First-principles data

According to r2SCAN meta-GGA, Ba$_4$NiFeRe$_2$O$_{12}$ (#166) has a ΔE$_f$ of -2.37 eV/atom.

At the strained cells' levels (r²SCAN, without spin-orbit coupling) level, Au$_2$SbAsTe$_2$ (#9) (temperature: 600, bands: hse06, carriers: electrons, doping: 19) shows a deformation potential Ξ of the conduction band of 2.1 eV.

At the r²SCAN+U level, Bi4Ti3O12 (R-3) shows a ΔE$_f$ of -2.26 eV/atom.

At the r²SCAN, from the optical spectrum level, La2AcPo3 (Immm) shows a free-carrier plasma frequency ω$_p$ of 4.33 eV.